Rb₄TlSbCl₁₂ (space group P4/mmm); r2SCAN+rVV10; electron occupation of the 4p subshell per rubidium atom: 6.0; band center ε_4p − E_VBM of occupied Rb states: -9.05 eV; electron occupation of the 6s subshell per thallium atom: 1.0; band center ε_6s − E_VBM of occupied Tl states: -5.69 eV; electron occupation of the 6p subshell per thallium atom: 1.4; electron occupation of the 5s subshell per antimony atom: 1.3
bismuth oxytelluride (space group I4/mmm); r2SCAN; electron occupation of the 5s subshell per tellurium atom: 1.9; band center ε_5s − E_VBM of occupied Te states: -10.52 eV; electron occupation of the 5p subshell per tellurium atom: 4.7; band center ε_5p − E_VBM of occupied Te states: -1.85 eV
La₅Si₂BO₁₃ (space group Pm); r2SCAN; electron occupation of the 5d subshell per lanthanum atom: 1.1; band center ε_5d − E_VBM of occupied La states: -2.64 eV; electron occupation of the 4f subshell per lanthanum atom: 0.2; band center ε_4f − E_VBM of occupied La states: -1.70 eV; electron occupation of the 3p subshell per silicon atom: 0.8; band center ε_3p − E_VBM of occupied Si states: -4.33 eV
La₂PdZn₄Ge₃ (space group P4̄m2); r2SCAN; electron occupation of the 3d subshell per zinc atom: 9.9; occupied Zn 3d band center relative to the Fermi level: -7.78 eV; electron occupation of the 4s subshell per germanium atom: 1.5; occupied Ge 4s band center relative to the Fermi level: -9.04 eV; electron occupation of the 4p subshell per germanium atom: 3.6; occupied Ge 4p band center relative to the Fermi level: -3.13 eV
Ca3Zn2Al7 (space group R-3m); r2SCAN; electron occupation of the 3d subshell per zinc atom: 9.9; occupied Zn 3d band center relative to the Fermi level: -8.00 eV; electron occupation of the 3p subshell per aluminum atom: 2.7; occupied Al 3p band center relative to the Fermi level: -3.18 eV
eta-Ti₄Zn₂N; r2SCAN; electron occupation of the 3d subshell per titanium atom: 3.0; occupied Ti 3d band center relative to the Fermi level: -1.66 eV; electron occupation of the 3d subshell per zinc atom: 9.9; occupied Zn 3d band center relative to the Fermi level: -7.63 eV; electron occupation of the 2p subshell per nitrogen atom: 4.2; occupied N 2p band center relative to the Fermi level: -4.78 eV
ScAlWO₆ (space group P3̄1c); r2SCAN; electron occupation of the 3d subshell per scandium atom: 1.0; band center ε_3d − E_VBM of occupied Sc states: -2.83 eV; electron occupation of the 3p subshell per aluminum atom: 0.6; band center ε_3p − E_VBM of occupied Al states: -3.92 eV; electron occupation of the 5d subshell per tungsten atom: 3.0; band center ε_5d − E_VBM of occupied W states: -4.36 eV
Ag₂Au₈Sb (space group P4/mmm); r2SCAN; electron occupation of the 5p subshell per antimony atom: 3.5; occupied Sb 5p band center relative to the Fermi level: -3.79 eV
NaSrInI₄ (space group Imma); r2SCAN+rVV10; electron occupation of the 5s subshell per indium atom: 2.0; band center ε_5s − E_VBM of occupied In states: -2.73 eV; electron occupation of the 5p subshell per indium atom: 1.0; electron occupation of the 5p subshell per iodine atom: 5.6; band center ε_5p − E_VBM of occupied I states: -2.19 eV
Cs2CuPdO4 (space group Amm2); r2SCAN+U; electron occupation of the 2p subshell per oxygen atom: 5.0; occupied O 2p band center relative to the Fermi level: -2.90 eV
cesium manganese iodide (space group P6₃/mmc); r2SCAN+U+rVV10; electron occupation of the 5p subshell per cesium atom: 6.0; band center ε_5p − E_VBM of occupied Cs states: -7.70 eV; electron occupation of the 3d subshell per manganese atom: 5.3; band center ε_3d − E_VBM of occupied Mn states: -3.75 eV; electron occupation of the 5p subshell per iodine atom: 5.6; band center ε_5p − E_VBM of occupied I states: -1.59 eV
Ge(PO₄)F (space group Pnma); r2SCAN; electron occupation of the 2p subshell per oxygen atom: 5.0; band center ε_2p − E_VBM of occupied O states: -2.93 eV; electron occupation of the 2p subshell per fluorine atom: 5.6; band center ε_2p − E_VBM of occupied F states: -4.26 eV
Sc₅Mg₂Pd₂In (space group P4/mbm); r2SCAN; electron occupation of the 5p subshell per indium atom: 2.9; occupied In 5p band center relative to the Fermi level: -2.03 eV
CsRb₂Pb₂F₇ (space group C2/m); r2SCAN; electron occupation of the 6p subshell per lead atom: 0.7; band center ε_6p − E_VBM of occupied Pb states: -4.10 eV; electron occupation of the 2p subshell per fluorine atom: 5.7; band center ε_2p − E_VBM of occupied F states: -3.33 eV
Ca₂Au₃Ga₆ (space group P6̄2m); r2SCAN; electron occupation of the 5d subshell per gold atom: 9.6; occupied Au 5d band center relative to the Fermi level: -5.28 eV; electron occupation of the 4s subshell per gallium atom: 1.2; occupied Ga 4s band center relative to the Fermi level: -6.31 eV; electron occupation of the 4p subshell per gallium atom: 2.3; occupied Ga 4p band center relative to the Fermi level: -3.37 eV
Cs2Na2TiTe4 (space group C222); r2SCAN+rVV10; electron occupation of the 5p subshell per cesium atom: 6.0; band center ε_5p − E_VBM of occupied Cs states: -8.67 eV; electron occupation of the 3d subshell per titanium atom: 2.7; band center ε_3d − E_VBM of occupied Ti states: -1.59 eV; electron occupation of the 5s subshell per tellurium atom: 1.8; band center ε_5s − E_VBM of occupied Te states: -10.05 eV
Sc₆SbO₁₂ (space group R3̄); r2SCAN; electron occupation of the 2p subshell per oxygen atom: 5.0; occupied O 2p band center relative to the Fermi level: -1.92 eV
Na(NH₃)₂Br (space group C2/c); r2SCAN+rVV10; electron occupation of the 2p subshell per nitrogen atom: 4.4; band center ε_2p − E_VBM of occupied N states: -4.00 eV; electron occupation of the 1s subshell per hydrogen atom: 0.5; band center ε_1s − E_VBM of occupied H states: -5.77 eV; electron occupation of the 4p subshell per bromine atom: 5.7; band center ε_4p − E_VBM of occupied Br states: -0.45 eV
La₇C₂Bi₃ (space group Cmmm); r2SCAN+rVV10; electron occupation of the 5d subshell per lanthanum atom: 2.1; electron occupation of the 4f subshell per lanthanum atom: 0.2; occupied La 4f band center relative to the Fermi level: -1.66 eV; electron occupation of the 2p subshell per carbon atom: 3.0; occupied C 2p band center relative to the Fermi level: -2.13 eV; electron occupation of the 6s subshell per bismuth atom: 1.6
Mg₂AuZn (space group P2₁/m); r2SCAN; electron occupation of the 5d subshell per gold atom: 9.8; occupied Au 5d band center relative to the Fermi level: -5.25 eV; electron occupation of the 3d subshell per zinc atom: 10; occupied Zn 3d band center relative to the Fermi level: -7.71 eV
RuIr2 (space group I4/mmm); r2SCAN; electron occupation of the 4d subshell per ruthenium atom: 7.1; occupied Ru 4d band center relative to the Fermi level: -3.39 eV; electron occupation of the 5d subshell per iridium atom: 7.8; occupied Ir 5d band center relative to the Fermi level: -3.86 eV
LiBaGdO₃ (space group Cmcm); r2SCAN; electron occupation of the 2p subshell per oxygen atom: 5.2; band center ε_2p − E_VBM of occupied O states: -1.39 eV
BaMg₅Ge₂ (space group Immm); r2SCAN; electron occupation of the 5p subshell per barium atom: 6.0; occupied Ba 5p band center relative to the Fermi level: -14.15 eV; electron occupation of the 4s subshell per germanium atom: 1.8; occupied Ge 4s band center relative to the Fermi level: -8.66 eV; electron occupation of the 4p subshell per germanium atom: 4.5; occupied Ge 4p band center relative to the Fermi level: -2.58 eV
Ba₃InNb₂O₉ (space group P3̄m1); r2SCAN; electron occupation of the 5p subshell per barium atom: 5.9; occupied Ba 5p band center relative to the Fermi level: -13.89 eV; electron occupation of the 5s subshell per indium atom: 0.5; occupied In 5s band center relative to the Fermi level: -8.69 eV; electron occupation of the 5p subshell per indium atom: 0.7; occupied In 5p band center relative to the Fermi level: -6.64 eV
TaW₂Se₂S₄ (space group P3m1); r2SCAN+rVV10; electron occupation of the 5d subshell per tantalum atom: 4.0; occupied Ta 5d band center relative to the Fermi level: -2.99 eV; electron occupation of the 5d subshell per tungsten atom: 4.9; occupied W 5d band center relative to the Fermi level: -3.96 eV; electron occupation of the 4p subshell per selenium atom: 4.3; occupied Se 4p band center relative to the Fermi level: -3.11 eV
monoclinic Sm₂SiO₄Te; r2SCAN; electron occupation of the 5s subshell per tellurium atom: 1.7; band center ε_5s − E_VBM of occupied Te states: -10.25 eV; electron occupation of the 5p subshell per tellurium atom: 4.7; band center ε_5p − E_VBM of occupied Te states: -1.70 eV
Ca₄PdCu (space group C2/c); r2SCAN; electron occupation of the 4d subshell per palladium atom: 9.7; occupied Pd 4d band center relative to the Fermi level: -3.06 eV; electron occupation of the 3d subshell per copper atom: 9.9; occupied Cu 3d band center relative to the Fermi level: -2.88 eV
ZnGe(PO₄)₂ (space group C2/m); r2SCAN; electron occupation of the 3p subshell per phosphorus atom: 1.1; band center ε_3p − E_VBM of occupied P states: -5.74 eV; electron occupation of the 2p subshell per oxygen atom: 5.1; band center ε_2p − E_VBM of occupied O states: -3.44 eV
Nb₃MnGa₂C₂ (space group P3m1); r2SCAN; electron occupation of the 4d subshell per niobium atom: 4.1; occupied Nb 4d band center relative to the Fermi level: -3.34 eV; electron occupation of the 3d subshell per manganese atom: 5.6; occupied Mn 3d band center relative to the Fermi level: -3.14 eV; electron occupation of the 4s subshell per gallium atom: 1.2; occupied Ga 4s band center relative to the Fermi level: -6.56 eV
C₂₂H₁₃BrO₃ (space group P1̄); r2SCAN+rVV10; electron occupation of the 2p subshell per carbon atom: 2.7; band center ε_2p − E_VBM of occupied C states: -4.89 eV; electron occupation of the 1s subshell per hydrogen atom: 0.7; band center ε_1s − E_VBM of occupied H states: -5.40 eV; electron occupation of the 2p subshell per oxygen atom: 4.6; band center ε_2p − E_VBM of occupied O states: -3.44 eV
BiCuIrO₅ (space group P1̄); r2SCAN+U; electron occupation of the 6s subshell per bismuth atom: 1.7; occupied Bi 6s band center relative to the Fermi level: -9.60 eV; electron occupation of the 6p subshell per bismuth atom: 1.3; occupied Bi 6p band center relative to the Fermi level: -4.72 eV; electron occupation of the 3d subshell per copper atom: 9.2; occupied Cu 3d band center relative to the Fermi level: -4.20 eV
CaPdAl₂ (space group Cmcm); r2SCAN; electron occupation of the 4d subshell per palladium atom: 9.4; occupied Pd 4d band center relative to the Fermi level: -3.96 eV; electron occupation of the 3p subshell per aluminum atom: 2.5; occupied Al 3p band center relative to the Fermi level: -2.67 eV